r2SCAN gives orthorhombic Sr7V2H2O9 [Immm] a volumetric mass density of 5.00 g/cc, an energy relative to competing phases of 7 meV/atom and an E_coh of 5.24 eV/atom.
r2SCAN gives tetragonal cadmium orthogermanate [I-42d] a volumetric mass density of 5.96 g/cc and an E_coh of 4.01 eV/atom. When Cd2GeO4 (olivine, Pnma) is measured, the density is 6.4 g/cm³ (direct density measurement).